Calculated properties

hexagonal CsLuSe2 (space group P63/mmc) | r2SCAN | G-modulus 25 GPa | modulus of elasticity 61 GPa
ZrCuSiAs-type LaZnAsO (space group P4/nmm) | r2SCAN+rVV10 | V/N 18.7 Å³/atom
tetragonal CaSiN2 (space group I-42d) | HSE06 | magnetization M 0.00 μB per atom
tetragonal LiFe7N2 (space group I4/mmm) | r2SCAN | maximum magnetic moment on an individual atom 3.12 μ_B | magnetisation μ_0M 2.05 T | magnitude of the spin polarisation P at the Fermi energy 56 % | energy of the lowest non-ferromagnetic order relative to the ferromagnetic state 80.4 meV per magnetic atom